DFT (r2SCAN) predicts that a nanosheet of plumbous oxide (ε_yy = +6%, other strain components zero, y in-plane and ⊥ shortest lattice vector) has a valence band maximum below the vacuum level of 4.65 eV. DFT (LDA) gives a nanosheet of InGaSe2 (in-plane strain: +2.25%, biaxial) (remark: doubtful) a valence band maximum below the vacuum level of 6.11 eV. DFT (PBEsol) gives a nanosheet of moly disulfide (uniaxially strained in-plane by -1.6%, normal to a shortest lattice vector) a valence band maximum below the vacuum level of 5.91 eV. HSE06@PBE predicts that a sheet of MoW3S2Se6 (+1.5% biaxial strain in its plane) (remark: doubtful) has a valence band maximum below the vacuum level of 5.33 eV. optB88-vdW gives a nanosheet of ZrTiSn2S8 a valence band maximum below the vacuum level of 6.86 eV. DFT (PBEsol) gives a nanosheet of Mo2SSe3 (in-plane strain: +1.6%, biaxial) (remark: doubtful) a valence band maximum below the vacuum level of 5.73 eV. DFT (LDA) predicts that a nanosheet of WMoTe4 has a valence band maximum below the vacuum level of 5.02 eV. DFT (PBEsol) predicts that a sheet of CaZnBr4 has a valence band maximum below the vacuum level of 7.32 eV. DFT (r2SCAN) gives a sheet of Sb2Se2Te (remark: doubtful) a valence band maximum below the vacuum level of 5.68 eV. r2SCAN+D3(BJ) gives a nanosheet of BiScTe3 (remark: doubtful) a valence band maximum below the vacuum level of 4.99 eV. hybrid DFT (HSE06) predicts that a sheet of ZrSe2 has a valence band maximum below the vacuum level of 6.00 eV. DFT (PBEsol) predicts that a nanosheet of AlBCO (remark: doubtful) has a valence band maximum below the vacuum level of 4.47 eV. rev-vdW-DF2 gives a nanosheet of aluminium nitride (in-plane strain: -0.8%, biaxial) a valence band maximum below the vacuum level of 5.48 eV. DFT (PBEsol) predicts that a nanosheet of WSeTe has a valence band maximum below the vacuum level of 4.87 eV. DFT (PBE) gives a nanosheet of Mo2Se2STe (remark: doubtful) a valence band maximum below the vacuum level of 4.89 eV. revTPSS gives a nanosheet of Hf2S3Se a valence band maximum below the vacuum level of 6.14 eV.